DFT results

YSb on H-terminated diamond(111) by r2SCAN with HSE06 band edges (remark: this method failed its lab check) -> electron barrier 3.07 eV, hole barrier 2.23 eV
amorphous Si0.8B0.2O1.9 on GaN by r2SCAN with hybrid band edges (remark: a learned potential made the glass; this method failed a lab check: barrier for electrons) -> electron barrier 4.207 eV
TaNi$_2$/CdS (0001) Schottky contact by r2SCAN with HSE06 band edges (remark: this method failed its lab check) -> electron barrier 0.27 eV, hole barrier 1.89 eV
Ni$_2$Si/InAs (100) Schottky contact by r2SCAN with HSE06 band edges (remark: this method failed a lab check: a barrier's change between two contacts on one III–V crystal; this method failed a lab check: a barrier's change between two nitrides or other such compounds on Si or Ge) -> electron barrier -0.31 eV, hole barrier 0.56 eV